{"formula": "Ti4Si3Ge", "sg": "Pmmm", "xc": "DFT (r2SCAN)", "remark": "doubtful: it includes the strain energy of another functional's geometry", "relative energy vs. Fmmm ordering [meV atom⁻¹]": -2.816}